With DFT-r2SCAN, we obtain for InGaNSb in P3m1 a DOS near E$_F$ (about ±0.2 eV) of 0.180 states/eV per atom.
Calculations on fluorite-type PtGa$_2$ with WC yield a DOS near E$_F$ (about ±0.2 eV) of 0.393 states/eV per atom and a mean magnitude of the group velocity on the Fermi surface of 10.33 10⁵ m/s.
Calculations on C40 VSi2 in P6422 with RPBE yield a DOS near E$_F$ (about ±0.2 eV) of 0.573 states/eV per atom.
Calculations on SnGe$_3$ in P$\bar{4}$m2, no. 115 with WC (remark: doubtful) yield a DOS near E$_F$ (about ±0.2 eV) of 0.051 states/eV per atom.
Calculations on Sn$_3$Si in P3m1, no. 156 (-2.25% uniaxial strain along [0001], other dimensions held) with DFT-PBE yield a DOS near E$_F$ (about ±0.2 eV) of 0.083 states/eV per atom, a strain energy of 5.105 meV/atom and a uniaxial stress (tension positive) of -2.302 GPa.
With LAK, we obtain for MgSnH$_3$ in Cmcm, no. 63 (at 8 GPa) a DOS near E$_F$ (about ±0.2 eV) of 0.150 states/eV per atom.
Calculations on GeScGaSe4 in I-4m2 (on the lattice of GeScSbSe4) with DFT-PBEsol yield a DOS near E$_F$ (about ±0.2 eV) of 0.351 states/eV per atom.
Calculations on La$_2$MnHfO$_6$ in P4/mmm, no. 123 with DFT-PBE yield a DOS near E$_F$ (about ±0.2 eV) of 0.392 states/eV per atom, an electron spin polarization in an energy window around E$_F$ of -47.42 % and a maximum atom-resolved spin moment of 2.770 μB.